DFT results

Calculations on a Re_Ru center in B2 RuAl (space group Pm-3m) (1/16 substitution) with rVV10 yield a near-Fermi-level density of states (DOS, window half-width ≈ 0.4 eV) of 0.731 states/eV per atom.

With r2SCAN meta-GGA, we obtain for Ti2W10AlCu3 (space group Fmm2) a near-Fermi-level density of states (DOS, window half-width ≈ 0.4 eV) of 0.913 states/eV per atom and a mixing enthalpy with respect to P-4m2 TiW5Al2 and P-4m2 TiW5Cu2 of 12.61 meV per atom.

Calculations on Zr4AlGe7 (space group C2) with HSE12s yield a near-Fermi-level density of states (DOS, window half-width ≈ 0.4 eV) of 0.191 states/eV per atom.

With evGW0@r2SCAN, we obtain for an In2PBi(110) slab (space group I-42d) (film thickness 4.5 Å) a theoretical Eg (direct) of 2.953 eV.

With DFT (PBEsol), we obtain for a Mn_Ni center in Zr4NiGa (space group I422) (1/4 substitution) a unit cell dimension a of 6.649 Å, a length of lattice vector c of 5.082 Å, a mean dopant–neighbour distance over the 10 closest atoms of 2.755 Å and a per-atom volume change ΔV/V0 of 0.367 %.

With WC, we obtain for a Li4OBr2(100) slab (space group I4/mmm) (film thickness 3.9 Å) a conduction band minimum below the vacuum level of 1.81 eV.

Calculations on a Co_Ta center (10-fold site) in Ta2Si (space group Pnma) (1/16 substitution) with r2SCAN+rVV10 yield a near-Fermi-level density of states (DOS, window half-width ≈ 0.4 eV) of 0.403 states/eV per atom, a degree of spin polarisation around EF of -7.89 %, a total magnetization of the cell of 2.186 μB and a maximum local spin moment of 1.625 μB.

With WC, we obtain for Ba2LaNbO6 (space group C2/m) a theoretical widest DOS gap near the Fermi level EF of 3.058 eV and a theoretical electronic gap between occupied and empty levels of 3.058 eV.

Calculations on a Cr2Co(101) slab (space group I4/mmm) (film thickness 9.4 Å) with MEAM (force field) yield a γ_surf of 2.03 J/m^2.

With r2SCAN+rVV10, we obtain for MoSSe (space group Pmmn) a theoretical Eg (direct) of 1.438 eV.

With RPA@r2SCAN, we obtain for Ti3Pd3SiGe2 (space group P-62m) an E_f of -0.75 eV per atom.

With SevenNet-0 (machine-learned potential), we obtain for Y3Ir2In4 (space group P-6) an incompressibility of 81 GPa.